Simulation summary

the reaction SiF3CH3* → CH3* + SiF3* on Ir(111) was studied in harmonic transition-state theory on RPBE//rev-vdW-DF2 (remark: a much lower path may exist; DFT didn't follow the whole path; the reactant is unbound in this method, so this means little), where its log10 of the forward rate coefficient in s⁻¹ at 200 °C equals -6.5, its log10 of the forward rate coefficient in s⁻¹ at 300 °C equals -3.4 and its log10 of the forward rate coefficient in s⁻¹ at 400 °C equals -1.2.
gaseous MoCl6 was studied in PBE0-D3(BJ), where its r(Mo-Cl) between the central atom and the ligand equals 2.278 Å, its intrinsic atomic orbital (IAO) charge of the central Mo atom equals 1.27 e and its Bader charge of the central Mo atom equals 2.34 e.